At the r²SCAN level, RhCs3Cl6 (space group R-3) shows a conduction-band effective mass of 1.24 mₑ. At the GGA-PBEsol level, ScGe3O6H3 (space group R3m) (at 6 GPa) shows a calculated smallest direct gap of 1.938 eV.